W2CrSe4Te2 (space group P3m1), under an applied pressure of 8 GPa; evGW0@r²SCAN; calculated smallest direct gap 0.847 eV
niobium oxide arsenate (space group P4/nmm); MS1; calculated smallest direct gap 3.796 eV
Rb2O8IBr (space group I-4m2), at 7.5 GPa; DFT-HSE06; calculated smallest direct gap 4.729 eV
C8H8O2Te2 (space group P-1), (001) plane strained biaxially by +0.5%; r²SCAN+D3(BJ); calculated smallest direct gap 0.592 eV